Formula & Space group & Theory & Remark & Net magnetic moment [μB per atom] & lab value \\
\hline
FeTaO4 & C2/m & r²SCAN+U & - & 0.00 & - \\
lithium cadmium tungsten nitride (Li4CdWN4) & I-42m & r²SCAN+rVV10 & - & 0.00 & - \\
SrEuZr2O6 & Imm2 & r²SCAN & - & 0.70 & - \\
Sb2Te2S & P21/m & r²SCAN+rVV10 & - & 0.00 & - \\
MnFe2O4 & Cm & r²SCAN+U & - & 0.14 & MnFe2O4 (spinel, Fd-3m): saturation moment per atom = 0.714 μB (0 K) \\
Th2N2Te3 & Immm & r²SCAN+rVV10 & - & 0.00 & - \\
zinc iron gallium selenide (ZnFeGaSe4) & I-4 & r²SCAN & - & 0.00 & - \\
Li2NiF6 & P42/mnm & r²SCAN+rVV10 & - & 0.00 & - \\
Ho3Mg3PdIn2H3 & P-62m & r²SCAN & 4f moments left out & 0.00 & - \\
La3Gd3AuBi2 & P-62m & r²SCAN & - & 2.97 & - \\
Ni3BiSbSe2 & R-3m & r²SCAN & - & 0.00 & - \\
NaMnCrO4 & Imma & r²SCAN+U & - & 0.86 & - \\
SiO2 & Cc & r²SCAN & - & 0.00 & - \\
YAgTe2 & Fd-3m & r²SCAN & - & 0.00 & - \\
U-Al compound U4Al13 & Im-3m & PBE & - & 0.00 & - \\
Na6Mn5Te8 & C2 & r²SCAN & the magnetic order is undecided & 0.26 & - \\